| crystal | case | theory | remark | mean initial-state O 1s binding-energy shift (relative to the same atoms without the defect) [eV] |
|---|---|---|---|---|
| indium zinc oxide (amorphous, 1 In per 1 Zn) | 11 non-hydroxyl O atoms (those within 4 Å of the defect) at interstitial H (charge +1; as a hydroxyl; nearest metals In at 2.6 Å, In at 2.7 Å, In at 2.7 Å, In at 2.8 Å and In at 2.9 Å) | r2SCAN | not checked against measurements; a learned potential made the glass; without the cell's charged background, about 0.2 eV higher per unit of positive charge | 0.10 |